At the PBE level, CsLiH4SO5 (Cm, no. 8) ((001) in-plane biaxial strain of -3%) (remark: doubtful) shows a directionally averaged hole effective mass (harmonic mean) of 3.297 m_e. According to LDA, Sn3S2Te (P-3m1) has a volume per atom of 25.4 Å^3/atom.